Simulation summary

| Formula | Case | Functional | Remark | Ru 3d5/2 core-level binding energy relative to EF (calibrated against one experimental peak) [eV] | Ru 3d5/2 chemical shift referenced to the substrate's own Ru 3d5/2 line [eV] | Ru 3d5/2 core-level shift excluding final-state screening, relative to the same line of the substrate [eV] | Final-state contribution to the Ru 3d5/2 core-level shift relative to the substrate peak [eV] |
|---|---|---|---|---|---|---|---|
| (2×2)-O_hcp/Ru(0001) at θ_O = 0.25 | Ru atom (bonded to 10 C) of intact adsorbed (2,4-dimethylpentadienyl)(ethylcyclopentadienyl)ruthenium, coverage 0.99 per nm² | r²SCAN ΔSCF on r²SCAN+rVV10 geometries | its lab check passed, but had no case like this; less sure for a transition metal in a compound | 280.63 | 0.64 | -0.40 | 1.04 |